Computed values

| Crystal | Symmetry | System | Method | Remark | Result |
|---|---|---|---|---|---|
| a (111) superlattice of perovskite SrTiO3 and SrHfO3 | - | 1 and 3 cation planes in turn, stress-free | r²SCAN+rVV10 | not checked against measurements | energy relative to 0.25 perovskite SrTiO3 + 0.75 perovskite SrHfO3 54.0 meV per formula unit |
| monoclinic HfO2 | P21/c | Co migration by the interstitial mechanism, path: the lowest for long-range travel along one line, charge +2 | DFT-PBEsol | a change of spin could lower the barrier; not checked against measurements | migration barrier 3.13 eV |
| second transition state in the aqueous oxidation of the Si-H bond of Si(OSiH3)(SiH3)(OH)-H (a cluster model of silicon with oxygen) by peracetic acid | - | 3 further explicit waters, etchant at 1 mol/L, multistep oxidation; at this point: H-O forms, Si-H breaks, O-O breaks and H transfer | B3LYP-D4/C-PCM | - | Si-H distance (bond to the leaving group) 1.579 Å; magnitude of the imaginary frequency 485 cm-1 |
| aqueous conversion of [In(C2O4)(OH)(H2O)3] (octahedral, singlet, ligand bound by 2 carboxyl O) to [In(C2O4)(OH)(H2O)4] (pentagonal bipyramidal, singlet, ligand bound by 2 carboxyl O) | - | balanced by liquid water; ligand, in any protonation state: oxalate | PBE0-D3(BJ)/SMD//B3LYP-D4 with no outer waters | not checked against measurements | standard Gibbs energy change at 25 °C 20.6 kJ/mol |